First-principles data

r²SCAN predicts that Zr2Zn16Al (space group No. 160) has a ρλ product along the least favorable axis of 22.5 ×10⁻¹⁶ Ω m².
r²SCAN predicts that MnGa2Al6 (space group No. 189) has a ρλ product along the least favorable axis of 15.2 ×10⁻¹⁶ Ω m² and a spin polarization P of the electric current of 36 %.
r²SCAN predicts that La3Ag11 (space group Immm) has a ρλ product along the least favorable axis of 26.3 ×10⁻¹⁶ Ω m².
r²SCAN gives Y2Co2B2C (space group No. 12) a ρλ product along the least favorable axis of 33.4 ×10⁻¹⁶ Ω m².